Calculated properties

When an aluminum vacancy (V$_{\mathrm{Al}}$) in Al$_{2}$MoO$_{6}$ (space group P4$_{2}$/mnm) (in the growth limit that most favours this defect) is calculated with r2SCAN with HSE06 band edges, the defect formation energy at mid-gap is 3.60 eV.
We ran r2SCAN+rVV10 with HSE06 band edges on interstitial tellurium (Te$_{\mathrm{i}}$) in Sr$_{3}$Te$_{2}$S (space group I4/mmm) (in the growth limit that most favours this defect) (remark: further charges may be stable) and found that its defect formation energy at mid-gap is 0.36 eV.